Within DFT (r2SCAN), YAgAs₂ [Pnma] is found to have an electric field gradient V_zz at Y of 4.39 ×10²¹ V/m², an asymmetry parameter of the electric field gradient at Y of 0.15, an electric field gradient V_zz at Ag of 0.32 ×10²¹ V/m² and an asymmetry parameter of the electric field gradient at Ag of 0.41. Within hybrid DFT (HSE06), SnGe₂Se₃ [P3m1] is found to have a theoretical smallest direct band-gap energy E_g,dir of 0.48 eV, a theoretical electronic band gap E_g with SOC included of 0.40 eV and a theoretical direct gap E_g,dir with spin-orbit coupling included of 0.46 eV. Within DFT (r2SCAN), Sc₂PdAu [P4/mmm] is found to have a density of states at the Fermi level of 0.65 per eV per atom. C₁₉H₁₂INO [P2₁] was studied in r2SCAN+rVV10 shifted to the HSE06 gap, where its E_onset (direct absorption, α = 1/μm) equals 3.38 eV, its theoretical blueshift of the absorption onset from the bandgap equals 0.00 eV, its E_onset (direct absorption, α = 10/μm) equals 3.42 eV, its absorption coefficient at 589 nm from direct transitions equals 0.00 per μm and its ideal solar cell efficiency for a 0.5 μm thick absorber with direct absorption only equals 1.8 %. Within r2SCAN+rVV10, LiTlTiTe₃ [P2₁/m] is found to have a DOS at the Fermi level (SOC included) of 0.04 per eV per atom. Within DFT (r2SCAN), NaRa₂NpO₆ [Fm-3m] is found to have an average Bader charge of Na of 0.87 e, an average Bader charge of Ra of 1.66 e, an average Bader charge of Np of 2.84 e and an average Bader charge of O of -1.17 e. Within DFT (r2SCAN), TmAl2 [Fd-3m] is found to have a PDOS(E_F) of thulium 5d orbitals per eV per atom of Tm of 1.01 and a PDOS(E_F) of aluminum 3p orbitals per eV per atom of Al of 0.32. Ag₄PaF₁₀ [I4/m] was studied in DFT (r2SCAN), where its density of states at the Fermi level equals 0.76 per eV per atom. Within DFT (r2SCAN), Rh₃PtSn₄ [Pm] is found to have an absorption cross section per unit volume of a small sphere in water from 400 to 700 nm of 17 μm²/μm³ and an absorption cross section per unit volume of a small sphere in water from 700 to 1350 nm of 4.7 μm²/μm³. Within DFT (r2SCAN), Ba₅SrPd [Immm] is found to have a magnetic moment per atom of 0.00 μB/atom. Within r2SCAN+rVV10, La₃Mg₂Sb₆ [C2/m] is found to have a theoretical energy band gap of 0.00 eV. Within DFT (r2SCAN), FeSi₃ [P2₁/m] is found to have an imaginary part of the interband dielectric function at 3 eV of 22 and an imaginary part of the interband dielectric function at 5 eV of 17. ZrNbMo [I4mm] was studied in DFT (r2SCAN), where its L* equals 82, its colour parameter a* equals 0.00, its yellowness (b*) equals 2 and its CIELAB chroma equals 2. ZrNb₄ [C2/m] was studied in DFT (r2SCAN), where its L* equals 78, its colour parameter a* equals 3, its yellowness (b*) equals 0.00 and its CIELAB chroma equals 3. Sr₂PtAgN [P4/mmm] was studied in DFT (r2SCAN), where its imaginary part of the interband dielectric function at 0.5 eV equals 27, its imaginary part of the interband dielectric function at 0.75 eV equals 19, its imaginary part of the interband dielectric function at 1 eV equals 16, its imaginary part of the interband dielectric function at 1.25 eV equals 9.5, its imaginary part of the interband dielectric function at 1.5 eV equals 6.4 and its imaginary part of the interband dielectric function at 2 eV equals 6.4. Within r2SCAN+U, Ac2ScVO6 [P21/c] is found to have a separation of the two highest valence bands in the VBM spin channel of 0.01 eV. ordered HfGa₁.₅Al₀.₅ [Cmmm] was studied in DFT (r2SCAN), where its PDOS(E_F) of hafnium 5d orbitals per eV per atom of Hf equals 0.51, its PDOS(E_F) of gallium 4s orbitals per eV per atom of Ga equals 0.027, its PDOS(E_F) of gallium 4p orbitals per eV per atom of Ga equals 0.13 and its PDOS(E_F) of aluminum 3p orbitals per eV per atom of Al equals 0.15. Ba2SmInS5 [Cmc21] was studied in r2SCAN+rVV10, where its energy offset between the first and second valence bands equals 0.00 eV. Within DFT (r2SCAN), Mg₂Pd₃Ag [P-3m1] is found to have a theoretical energy band gap of 0.00 eV. Within r2SCAN+rVV10, TlCuZrTe₃ [P2₁/m] is found to have an average Bader charge of Tl of 0.51 e, an average Bader charge of Cu of 0.15 e, an average Bader charge of Zr of 1.77 e and an average Bader charge of Te of -0.81 e. Sc6BiAs2P3 [C2/m] was studied in DFT (r2SCAN) (remark: metallic, and in good metals electrons carry most of the heat), where its B/G ratio equals 1.59, its longitudinal elastic wave velocity (v_l) equals 5.87 km s⁻¹, its transverse wave speed c_T equals 3.43 km s⁻¹, its Debye sound velocity v_D equals 3.81 km s⁻¹, its Θ_D equals 413 K and its theoretical minimum κ_L equals 0.94 W/(m·K). Within hybrid DFT (HSE06), C₈H₈HgN₄S₂ [Fdd2] is found to have a theoretical energy band gap of 3.85 eV. InNb₄Te₄Se₄ [R3m] was studied in r2SCAN+rVV10, where its mean Bader atomic volume of indium equals 22.8 Å³, its mean Bader atomic volume of niobium equals 15.2 Å³, its mean Bader atomic volume of tellurium equals 34.0 Å³ and its mean Bader atomic volume of selenium equals 30.9 Å³. Pd₂In₂Sn [Pmmn] was studied in DFT (r2SCAN), where its imaginary part of the interband dielectric function at 3 eV equals 11 and its imaginary part of the interband dielectric function at 5 eV equals 6.5. Mn₂FeF₈ [I-42m] was studied in r2SCAN+U, where its unscreened free-carrier plasma energy ħω_p equals 1.37 eV, its smallest principal value of unscreened ħω_p equals 0.17 eV, its ħω of the lowest plasmon equals 0.89 eV, its width Δ(ħω) of the transparency band above the plasmon equals 0.16 eV, its solar absorptivity of the opaque material equals 87 % and its light transmittance τ_v of a 10 nm layer equals 94 %. Within DFT (r2SCAN), Ta4V9 [R-3m] is found to have a density of states at the Fermi level of 0.97 per eV per atom. MgZrRh₂ [Fm-3m] was studied in DFT (r2SCAN), where its average Bader charge of Mg equals 1.58 e, its average Bader charge of Zr equals 1.66 e and its average Bader charge of Rh equals -1.62 e. Within DFT (r2SCAN), Ce₂O(PO₄)₂ [Cmce] is found to have an energy above hull (E_hull) of 0.0 meV/atom, a crystal binding energy relative to isolated atoms of 6.14 eV atom⁻¹ and a D_calc of 3.98 g/cm³. Li4CuAl3O8 [R-3m] was studied in hybrid DFT (HSE06), where its theoretical energy band gap equals 2.66 eV. Within r2SCAN+rVV10, Y4Bi2AsTe [P2/m] is found to have an ε′(633 nm) of 9.1 and an ε″(633 nm) of 9.2. Within r2SCAN+rVV10, Tl₂BiAsTe₄ [P2/m] is found to have a V/N of 32.6 Å³ per atom. SrCaZnF₆ [P-31c] was studied in DFT (r2SCAN), where its B/G ratio equals 2.71, its longitudinal elastic wave velocity (v_l) equals 5.16 km s⁻¹, its transverse wave speed c_T equals 2.57 km s⁻¹, its Debye sound velocity v_D equals 2.88 km s⁻¹, its Θ_D equals 344 K and its theoretical minimum κ_L equals 0.92 W/(m·K).